r2SCAN + T-matrix and Boltzmann transport predicts that interstitial Fe in zinc-blende SiC (charge q = 0, 2S = 2, n_def = 1×10²⁰ cm⁻³, T = 300 K, BTE-RTA) (remark: this method missed its lab check; leaves out scattering by the defect's spin or reorientation; may not be converged in the phonon mesh) has an upper cutoff frequency for 50% of the cumulative phonon thermal conductivity of 1.9 THz and a phonon MFP Λ at κ_cum/κL = 50% of 4100 nm.